DFT results

Compound, Space group, Functional, Effective mass of electrons [m₀]
RuMnTlO6, P312, r²SCAN, 1.30
PdFr2As2, Cmcm, r2SCAN+rVV10, 0.76
GdLaCs2O4, P-3m1, r²SCAN, 0.58
AuLiNa2Se2, Ibam, r²SCAN, 0.58
TlLiHPO3, C2, r2SCAN+rVV10, 2.10
MnHg2Te3, P3m1, r2SCAN+rVV10, 0.05
Mn3Co2S8, C2/m, r²SCAN, 0.82
CrNaGeSe3, P21/m, r2SCAN+rVV10, 0.96
CaIrO3-type Al2O3, Cmcm, r²SCAN, 0.38
CuPbLi2F8, Cmmm, r²SCAN, 1.30
AuGaO2, P63/mmc, r²SCAN, 0.41
ZrLi2Na2Se4, C2/m, r²SCAN, 0.53
CrSr2O3Br, P4/nmm, r2SCAN+U+rVV10, 3.70
FrPH2, Pmmn, r2SCAN+rVV10, 0.38
Bi2K2O5, P1, r²SCAN, 2.00
ordered SrTe0.5S0.5, R-3m, r2SCAN+rVV10, 0.39